silver holmium oxide AgHoO2 in #166, on the lattice of NaHoO2 by hybrid DFT (HSE06) -> calculated VBM–CBM gap 2.54 eV
magnesium cadmium zinc oxide MgCd2ZnO4 in #25 by r2SCAN+D3(BJ) -> heat of formation -1.62 eV/atom
silver zinc oxide Ag2ZnO4 in #88 by DFT (r2SCAN) -> calculated smallest direct gap 1.094 eV
intermetallic In4Pb in #164 by TM -> density of states N(E) averaged over approximately E_F ± 0.2 eV 0.450 states/eV per atom
intermetallic UPt5Al2 in #139 by DFT (r2SCAN) -> cell volume per atom 16.2 A^3/atom
intermetallic ZrIr2Co in #123, -3.6% biaxial strain in the (100) plane by HISS+SOC -> calculated VBM–CBM gap 0.00 eV
intermetallic FeIr2Ga3 in #123 by PET-OMat-S (machine-learned potential) -> cell volume per atom 13.5 A^3/atom
platinum nickel germanide Pt2Ni3Ge4 in #156 by r2SCAN+rVV10 -> cell volume per atom 14.5 A^3/atom
ZrNbSiGe in Pmmm, -0.5% biaxial strain in the (100) plane by DFT (r2SCAN) -> cell volume per atom 17.4 A^3/atom
Sr3PbO4 in Pm-3m by MACE-MPA-0 (machine-learned potential) -> heat of formation -2.44 eV/atom
tantalum molybdenum boride TaMo2B2 in #127, +0.8% biaxial strain in the (001) plane by PET-OMat-S (machine-learned potential) -> cell volume per atom 12.0 A^3/atom
CaEu2Al6Ge6 in P-31m, -1.5% biaxial strain in the (0001) plane by DFT-PBEsol -> density of states N(E) averaged over approximately E_F ± 0.4 eV 1.025 states/eV per atom, spin polarisation near the Fermi level 87.76 %, max. atomic spin moment m_s 6.517 μ_B, strain energy 4.635 meV per atom, mean in-plane normal stress in the tension-positive convention -2.338 GPa
intermetallic MoRhNi2 in #123 by DFT-PBEsol (remark: without LO-TO splitting) -> highest Γ-point phonon frequency 237 cm^-1
Ti3TaNb2GeSi2 in #38 by DFT-PBEsol -> density of states N(E) averaged over approximately E_F ± 0.2 eV 0.813 states/eV per atom
Zn3SbI3 in #6 by optB88-vdW -> calculated smallest direct gap 1.052 eV
intermetallic Rh2In3 in #164 by DFT-PBEsol (remark: without LO-TO splitting) -> highest Γ-point phonon frequency 200 cm^-1
lithium tantalum selenide LiTaSe2 in #194, on the lattice of LiTaS2 by DFT (r2SCAN) -> lowest zone-center optical phonon frequency (negative if imaginary) 55.95 cm^-1
Ti3HfCN3 in #123, +1.5% uniaxial strain along [110] by DFT (r2SCAN) -> average transverse strain -0.335 %
hafnium indium fluoride HfIn2F8 in #12 by DFT (LDA) -> hole effective mass m_h* harmonically averaged over directions 1.333 m_0
potassium ytterbium bromide KYbBr3 in #221 by MACE-MPA-0 (machine-learned potential) -> cell volume per atom 37.0 A^3/atom
ZrV2Ti3Ge2Si in #38 by DFT-PBEsol -> optical reflectance for 589 nm light 45.88 %, refractive index at 589 nm 2.816, imaginary refractive index (589 nm) 2.500, refractive index at 193 nm 1.743, imaginary refractive index (193 nm) 2.070
ordered MoS0.5Se1.5 in #11 by GFN1-xTB (tight binding) (remark: doubtful: it relaxed to a cell whose proportions differ from the given one's by over 8%) -> cell volume per atom 19.7 A^3/atom
strontium silver aluminum selenide SrAg2AlSe4 in #23 by optB86b-vdW -> density of states N(E) averaged over approximately E_F ± 0.2 eV 0.308 states/eV per atom
GaSCl in #38 by HSE06+BSE -> ground-state direct-exciton binding energy 0.916 eV, photon energy of the first optically allowed exciton resonance 3.528 eV, refractive index at 589 nm including excitonic effects 2.137